Computed values

* Ca3BiP (P4/mbm): r²SCAN+rVV10 bulk modulus divided by modulus of rigidity 1.53, longitudinal speed of sound 4.49 km s⁻¹, shear wave velocity 2.65 km s⁻¹, average speed of sound 2.94 km s⁻¹, Θ_D 279 K, theoretical minimum κ_L 0.55 W/(m K)